Crystal; Space group; Functional; Reflectance (λ = 450 nm) [%]; Reflectance (λ = 550 nm) [%]; Reflectance (λ = 633 nm) [%]; Reflectance (λ = 650 nm) [%]
Ta4NiGe; P4/mcc; DFT-r2SCAN; 52; 54; 54; 54